Hg6SeS2Te3 (#157), on the lattice of Cd6SeS2Te3 by PET-OMat-S (machine-learned potential) -> lowest zone-centre optic mode frequency (negative when imaginary) 16.02 cm-1
CoV2 (Fm-3m) by DFT-PBEsol -> lowest zone-centre optic mode frequency (negative when imaginary) 223.7 cm-1
In4PN3 (#215) by GFN1-xTB (tight binding) -> empirically estimated Vickers hardness 3.628 GPa, speed of sound (longitudinal, polycrystalline) 4.312 km/s, polycrystalline shear wave velocity 2.067 km/s, θ_D from elastic constants 256.4 K
HfVN2 (#187) by PET-MAD-S 1.6 (machine-learned potential) (remark: without LO-TO splitting) -> highest-frequency Γ mode without LO–TO splitting 726 cm-1
GaSc4Al2N7 (#107), +2.25% biaxial strain in the (110) plane by DFT-PBE -> electron effective mass 0.25 m0
ordered Sc0.75In0.25N (#221) by RPBE -> lowest zone-centre optic mode frequency (negative when imaginary) 153.9 cm-1
ordered Sc0.5Al0.5N (#8), -1.5% biaxial strain in the (010) plane, other dimensions held by SCAN -> electron effective mass 1.24 m0
elemental bismuth (#129) by rSCAN -> avg. Fermi velocity v_F 11.79 10⁵ m/s
Sc4CN3 (#221) by DFT-PBE (remark: doubtful: it includes the strain energy of another functional's geometry) -> enthalpy of formation -1.46 eV atom⁻¹
Mg3CdZn2O6 (Cm) by MACE-MPA-0 (machine-learned potential) -> B_0 112 GPa
Sc6NiTe2 (P-62m) by SevenNet-l3i5 (machine-learned potential) -> volume 21.8 Å³ per atom
ordered Hf0.2Ti0.8Se2 (#164), -2.4% biaxial strain in the (0001) plane by optB88-vdW -> near-Fermi-level density of states (DOS, window half-width ≈ 0.4 eV) 0.280 states/eV per atom, energy relative to the unstrained structure 11.76 meV per atom, mean in-plane stress (negative in compression) -3.418 GPa